Calculated properties

| Formula | Case | Functional | Remark | Wave number (harmonic) [cm^-1] |
|---|---|---|---|---|
| SiO2(101) (α-cristobalite, 4.9 single silanols/nm²) | gain peak (mostly the O-H stretch of weakly hydrogen-bonded OH bonded to Si; the higher in wavenumber of 2 such) in the infrared difference spectrum (after less before, reacting groups only, field normal to the surface, 20 cm-1 line width) of the step Sn-O-H* + HfCl4 → Sn-O-HfCl3* + HCl (earlier: SnCl4 binds at O-H and loses Cl as HCl, then H2O replaces the grafted group's Cl with OH, releasing HCl (three times)), 1.6 nm² cell | r²SCAN+rVV10 | such values missed their lab check in r2SCAN+rVV10; the product may have lower forms | 3778 |